DFT results

At the PBEsol on HSE06 bands + spin-orbit coupling level, Sr<sub>2</sub>Ba<sub>2</sub>As<sub>2</sub>O (I4/mmm) shows an electron mobility at 300 K (mean over directions) of 96.32 cm²/(V s), an electron mobility at 300 K (in the basal plane) of 124.1 cm²/(V s), an electron mobility at 300 K (along c) of 40.74 cm²/(V s), a hole mobility at 300 K (mean over directions) of 69.51 cm²/(V s), a hole mobility at 300 K (in the basal plane) of 91.13 cm²/(V s) and a hole mobility at 300 K (along c) of 26.26 cm²/(V s).
According to PBEsol on HSE06 bands + spin-orbit coupling, Al<sub>3</sub>GaN<sub>4</sub> (P-43m) (-1.5% biaxial strain parallel to (111)) has an electron mobility at 300 K (mean over directions) of 463.4 cm²/(V s), an electron mobility at 300 K (in the strained plane, on average) of 445.4 cm²/(V s), an electron mobility at 300 K (normal to the strained plane) of 499.4 cm²/(V s) and a hole mobility at 300 K (in the strained plane, on average) of 51.94 cm²/(V s). Measurements on Al0.75Ga0.25N (alloy, P63mc) find an electron mobility of 24 cm²/(V s) (film, 7.3e+18 carriers per cm³, n-type, Si-doped).
According to PBEsol on HSE06 bands + spin-orbit coupling, GaAlP2 (P-4m2) (+2.25% shear strain between [100] and [001]) has an electron mobility at 300 K (mean over directions) of 254.4 cm²/(V s) and a hole mobility at 300 K (mean over directions) of 225.6 cm²/(V s).
According to PBEsol on HSE06 bands + spin-orbit coupling, wurtzite zinc telluride has an electron mobility at 300 K (mean over directions) of 1184 cm²/(V s), an electron mobility at 300 K (in the basal plane) of 1108 cm²/(V s), an electron mobility at 300 K (along c) of 1337 cm²/(V s), a hole mobility at 300 K (mean over directions) of 150.8 cm²/(V s), a hole mobility at 300 K (in the basal plane) of 180.4 cm²/(V s) and a hole mobility at 300 K (along c) of 91.55 cm²/(V s). Measurements on ZnTe (F-43m) find a hole mobility of 0.01 m²/(V s), or 100 cm²/(V s) (300 K, p-type) and a hole mobility of 100 cm²/(V s) (298 K). Measurements on ZnTe (phase not stated) find an electron mobility of 340 cm²/(V s) (298 K, measured on illuminated samples). Measurements on ZnTe (sphalerite, F-43m) find an electron mobility of 340 cm²/(V s) (298 K).
According to PBEsol on HSE06 bands + spin-orbit coupling, AgBa<sub>2</sub>As (R3m) has an electron mobility at 300 K (mean over directions) of 105.0 cm²/(V s), an electron mobility at 300 K (in the basal plane) of 112.2 cm²/(V s) and an electron mobility at 300 K (along c) of 90.47 cm²/(V s).
At the PBEsol on HSE06 bands + spin-orbit coupling level, AlSbSiS (P3m1) shows an electron mobility at 300 K (mean over directions) of 57.94 cm²/(V s), an electron mobility at 300 K (in the basal plane) of 55.54 cm²/(V s), an electron mobility at 300 K (along c) of 62.75 cm²/(V s), a hole mobility at 300 K (mean over directions) of 310.2 cm²/(V s) and a hole mobility at 300 K (in the basal plane) of 465.1 cm²/(V s).
According to PBEsol on HSE06 bands + spin-orbit coupling, CdNaP (P4/nmm) has an electron mobility at 300 K (mean over directions) of 811.0 cm²/(V s), an electron mobility at 300 K (in the basal plane) of 859.9 cm²/(V s), an electron mobility at 300 K (along c) of 713.2 cm²/(V s), a hole mobility at 300 K (mean over directions) of 46.61 cm²/(V s), a hole mobility at 300 K (in the basal plane) of 59.64 cm²/(V s) and a hole mobility at 300 K (along c) of 20.54 cm²/(V s).
At the PBEsol on HSE06 bands + spin-orbit coupling level, InPdZrLi (F-43m) shows an electron mobility at 300 K (mean over directions) of 103.2 cm²/(V s) and a hole mobility at 300 K (mean over directions) of 111.5 cm²/(V s).
At the PBEsol on HSE06 bands + spin-orbit coupling level, Sr<sub>2</sub>SeTe (P4/mmm) shows an electron mobility at 300 K (mean over directions) of 50.69 cm²/(V s), an electron mobility at 300 K (in the basal plane) of 58.47 cm²/(V s) and an electron mobility at 300 K (along c) of 35.13 cm²/(V s).
At the PBEsol on HSE06 bands + spin-orbit coupling level, LiScAuGa (F-43m) shows an electron mobility at 300 K (mean over directions) of 82.22 cm²/(V s) and a hole mobility at 300 K (mean over directions) of 231.7 cm²/(V s).
According to PBEsol on HSE06 bands + spin-orbit coupling, Al2CO (P-4m2) (+4.5% biaxial strain in the (001) plane) has an electron mobility at 300 K (mean over directions) of 475.9 cm²/(V s), an electron mobility at 300 K (in the strained plane, on average) of 270.6 cm²/(V s), an electron mobility at 300 K (normal to the strained plane) of 886.7 cm²/(V s), a hole mobility at 300 K (mean over directions) of 120.8 cm²/(V s), a hole mobility at 300 K (in the strained plane, on average) of 54.84 cm²/(V s) and a hole mobility at 300 K (normal to the strained plane) of 252.8 cm²/(V s).
According to PBEsol on HSE06 bands + spin-orbit coupling, ZnMgO<sub>2</sub> (C2/m) (uniaxial strain ∥ [010]: -1%) has an electron mobility at 300 K (mean over directions) of 261.9 cm²/(V s), an electron mobility at 300 K (along the stress) of 257.4 cm²/(V s) and an electron mobility at 300 K (across the stress, on average) of 264.1 cm²/(V s).
According to PBEsol on HSE06 bands + spin-orbit coupling, AlScN<sub>2</sub> (Pmmn) (uniaxial strain ∥ [100]: +1.5%) has an electron mobility at 300 K (mean over directions) of 238.6 cm²/(V s), an electron mobility at 300 K (along the stress) of 233.1 cm²/(V s), an electron mobility at 300 K (across the stress, on average) of 241.4 cm²/(V s), a hole mobility at 300 K (mean over directions) of 154.5 cm²/(V s), a hole mobility at 300 K (along the stress) of 111.0 cm²/(V s) and a hole mobility at 300 K (across the stress, on average) of 176.3 cm²/(V s).
At the PBEsol on HSE06 bands + spin-orbit coupling level, B<sub>2</sub>AsSb (P-4m2) (uniaxial strain ∥ [001]: -1.5%) (remark: doubtful) shows an electron mobility at 300 K (mean over directions) of 1242 cm²/(V s), an electron mobility at 300 K (along the stress) of 233.5 cm²/(V s) and an electron mobility at 300 K (across the stress, on average) of 1746 cm²/(V s).
According to PBEsol on HSE06 bands + spin-orbit coupling, Al2BP3 (I-4m2) (+4.5% shear strain between [110] and [001]) has an electron mobility at 300 K (mean over directions) of 479.3 cm²/(V s) and a hole mobility at 300 K (mean over directions) of 334.2 cm²/(V s).
According to PBEsol on HSE06 bands + spin-orbit coupling, MgGeN<sub>2</sub> (magnesium germanium nitride) (R-3m) (-1% biaxial strain parallel to (10-10)) has an electron mobility at 300 K (mean over directions) of 407.1 cm²/(V s), an electron mobility at 300 K (in the strained plane, on average) of 356.2 cm²/(V s) and an electron mobility at 300 K (normal to the strained plane) of 508.8 cm²/(V s).
At the PBEsol on HSE06 bands + spin-orbit coupling level, 2H-tungsten diselenide (P6<sub>3</sub>/mmc) (+0.75% biaxial strain parallel to (0001)) (remark: doubtful) shows an electron mobility at 300 K (mean over directions) of 151.4 cm²/(V s) and an electron mobility at 300 K (in the strained plane, on average) of 155.3 cm²/(V s). Measurements on unstrained WSe2 (P63/mmc) find an electron mobility of 100 cm²/(V s).
At the PBEsol on HSE06 bands + spin-orbit coupling level, SnS (tin monosulfide) (P3m1) shows an electron mobility at 300 K (mean over directions) of 102.5 cm²/(V s), an electron mobility at 300 K (in the basal plane) of 114.3 cm²/(V s), an electron mobility at 300 K (along c) of 78.93 cm²/(V s), an electron mobility at 300 K (in the strained plane, on average) of 114.3 cm²/(V s), an electron mobility at 300 K (normal to the strained plane) of 78.93 cm²/(V s) and a hole mobility at 300 K (mean over directions) of 58.31 cm²/(V s). Experimentally, SnS (Pnma) has an electron mobility of 8.3 cm²/(V s) (polycrystal, n-type, grain-boundary scattering present), an electron mobility of 92 cm²/(V s) (single crystal, 1.7e+18 carriers per cm³, 298 K, n-type, S-deficient SnS1-x (Sn:S about 1:0.96)) and a hole mobility of 90 cm²/(V s) (single crystal, 1e+18 carriers per cm³, 300 K, p-type). Experimentally, SnS (orthorhombic, Pnma) has an electron mobility of 13 cm²/(V s).
At the PBEsol on HSE06 bands + spin-orbit coupling level, KRhS2 (P-3m1) shows an electron mobility at 300 K (mean over directions) of 114.7 cm²/(V s), an electron mobility at 300 K (in the basal plane) of 142.0 cm²/(V s), an electron mobility at 300 K (along c) of 59.94 cm²/(V s), a hole mobility at 300 K (mean over directions) of 15.73 cm²/(V s), a hole mobility at 300 K (in the basal plane) of 19.05 cm²/(V s) and a hole mobility at 300 K (along c) of 9.093 cm²/(V s).
At the PBEsol on HSE06 bands + spin-orbit coupling level, SiP (P-3m1) (+1% biaxial strain in the (0001) plane) shows an electron mobility at 300 K (mean over directions) of 164.8 cm²/(V s), an electron mobility at 300 K (in the strained plane, on average) of 159.6 cm²/(V s), an electron mobility at 300 K (normal to the strained plane) of 175.1 cm²/(V s), a hole mobility at 300 K (mean over directions) of 326.0 cm²/(V s), a hole mobility at 300 K (in the strained plane, on average) of 151.8 cm²/(V s) and a hole mobility at 300 K (normal to the strained plane) of 674.5 cm²/(V s).
At the PBEsol on HSE06 bands + spin-orbit coupling level, AlBNP (P3m1) (under 15 GPa) shows an electron mobility at 300 K (mean over directions) of 406.9 cm²/(V s), an electron mobility at 300 K (in the basal plane) of 351.0 cm²/(V s), an electron mobility at 300 K (along c) of 518.9 cm²/(V s), a hole mobility at 300 K (mean over directions) of 210.6 cm²/(V s), a hole mobility at 300 K (in the basal plane) of 287.0 cm²/(V s) and a hole mobility at 300 K (along c) of 57.91 cm²/(V s).
At the PBEsol on HSE06 bands + spin-orbit coupling level, InAl2P2As (I-4m2) shows an electron mobility at 300 K (mean over directions) of 334.4 cm²/(V s), an electron mobility at 300 K (in the basal plane) of 307.7 cm²/(V s), an electron mobility at 300 K (along c) of 387.8 cm²/(V s), a hole mobility at 300 K (mean over directions) of 220.6 cm²/(V s), a hole mobility at 300 K (in the basal plane) of 240.3 cm²/(V s) and a hole mobility at 300 K (along c) of 181.2 cm²/(V s).
At the PBEsol on HSE06 bands + spin-orbit coupling level, AlInPAs (R3m) shows an electron mobility at 300 K (mean over directions) of 1103 cm²/(V s), an electron mobility at 300 K (in the basal plane) of 1101 cm²/(V s), an electron mobility at 300 K (along c) of 1107 cm²/(V s), an electron mobility at 300 K (in the strained plane, on average) of 1101 cm²/(V s), an electron mobility at 300 K (normal to the strained plane) of 1107 cm²/(V s) and a hole mobility at 300 K (mean over directions) of 185.2 cm²/(V s).
At the PBEsol on HSE06 bands + spin-orbit coupling level, MgHgO2 (R-3m) shows an electron mobility at 300 K (mean over directions) of 133.3 cm²/(V s), an electron mobility at 300 K (in the basal plane) of 168.6 cm²/(V s), an electron mobility at 300 K (along c) of 62.76 cm²/(V s), an electron mobility at 300 K (along the stress) of 62.76 cm²/(V s) and an electron mobility at 300 K (across the stress, on average) of 168.6 cm²/(V s).
According to PBEsol on HSE06 bands + spin-orbit coupling, MgCdSeTe (R3m) (at 4 GPa) (remark: doubtful) has an electron mobility at 300 K (mean over directions) of 468.8 cm²/(V s), an electron mobility at 300 K (in the basal plane) of 456.2 cm²/(V s), an electron mobility at 300 K (along c) of 493.9 cm²/(V s), a hole mobility at 300 K (mean over directions) of 107.9 cm²/(V s), a hole mobility at 300 K (in the basal plane) of 153.9 cm²/(V s) and a hole mobility at 300 K (along c) of 15.98 cm²/(V s).
According to PBEsol on HSE06 bands + spin-orbit coupling, NaBSiS<sub>4</sub> (I-4) has an electron mobility at 300 K (mean over directions) of 22.70 cm²/(V s), an electron mobility at 300 K (in the basal plane) of 21.15 cm²/(V s), an electron mobility at 300 K (along c) of 25.82 cm²/(V s), a hole mobility at 300 K (mean over directions) of 40.75 cm²/(V s), a hole mobility at 300 K (in the basal plane) of 37.44 cm²/(V s) and a hole mobility at 300 K (along c) of 47.38 cm²/(V s).
According to PBEsol on HSE06 bands + spin-orbit coupling, zinc-blende SiGe (F-43m) has an electron mobility at 300 K (mean over directions) of 938.7 cm²/(V s), an electron mobility at 300 K (in the strained plane, on average) of 938.7 cm²/(V s), an electron mobility at 300 K (normal to the strained plane) of 938.7 cm²/(V s), a hole mobility at 300 K (mean over directions) of 1426 cm²/(V s), a hole mobility at 300 K (in the strained plane, on average) of 1426 cm²/(V s) and a hole mobility at 300 K (normal to the strained plane) of 1426 cm²/(V s).
According to PBEsol on HSE06 bands + spin-orbit coupling, zinc-blende gallium arsenide (F-43m) has an electron mobility at 300 K (mean over directions) of 9324 cm²/(V s), an electron mobility at 300 K (along the stress) of 9324 cm²/(V s), an electron mobility at 300 K (across the stress, on average) of 9324 cm²/(V s), a hole mobility at 300 K (mean over directions) of 413.5 cm²/(V s), a hole mobility at 300 K (along the stress) of 413.5 cm²/(V s) and a hole mobility at 300 K (across the stress, on average) of 413.5 cm²/(V s). When GaAs (F-43m) is measured, the electron mobility is 8500 cm²/(V s) (ZnS type) and the hole mobility is 400 cm²/(V s) (zincblende, 300 K, pure).
At the PBEsol on HSE06 bands + spin-orbit coupling level, bct silicon (I4/mmm) (uniaxial strain ∥ [001]: -0.75%) (remark: doubtful) shows an electron mobility at 300 K (mean over directions) of 1360 cm²/(V s), an electron mobility at 300 K (along the stress) of 868.0 cm²/(V s), an electron mobility at 300 K (across the stress, on average) of 1606 cm²/(V s), a hole mobility at 300 K (mean over directions) of 755.1 cm²/(V s), a hole mobility at 300 K (along the stress) of 466.5 cm²/(V s) and a hole mobility at 300 K (across the stress, on average) of 899.4 cm²/(V s). As measured, unstrained Si (diamond cubic, Fd-3m) has an electron mobility of 1450 cm²/(V s) (approximate) and a hole mobility of 0.048 m²/(V s) (298 K).
At the PBEsol on HSE06 bands + spin-orbit coupling level, AlBAs<sub>2</sub> (P-4m2) shows an electron mobility at 300 K (mean over directions) of 227.1 cm²/(V s), an electron mobility at 300 K (in the basal plane) of 200.8 cm²/(V s), an electron mobility at 300 K (along c) of 279.8 cm²/(V s), an electron mobility at 300 K (along the stress) of 279.8 cm²/(V s), an electron mobility at 300 K (across the stress, on average) of 200.8 cm²/(V s) and a hole mobility at 300 K (mean over directions) of 953.4 cm²/(V s).
According to PBEsol on HSE06 bands + spin-orbit coupling, AlGa<sub>2</sub>PAs<sub>2</sub> (I-4m2) has an electron mobility at 300 K (mean over directions) of 241.7 cm²/(V s), an electron mobility at 300 K (in the basal plane) of 253.0 cm²/(V s), an electron mobility at 300 K (along c) of 219.1 cm²/(V s), a hole mobility at 300 K (mean over directions) of 279.9 cm²/(V s), a hole mobility at 300 K (in the basal plane) of 286.9 cm²/(V s) and a hole mobility at 300 K (along c) of 265.8 cm²/(V s).
At the PBEsol on HSE06 bands + spin-orbit coupling level, NbRbS<sub>2</sub> (P-6m2) shows an electron mobility at 300 K (mean over directions) of 94.28 cm²/(V s), an electron mobility at 300 K (in the basal plane) of 140.5 cm²/(V s), an electron mobility at 300 K (along c) of 1.869 cm²/(V s), a hole mobility at 300 K (mean over directions) of 237.0 cm²/(V s), a hole mobility at 300 K (in the basal plane) of 259.2 cm²/(V s) and a hole mobility at 300 K (along c) of 192.6 cm²/(V s).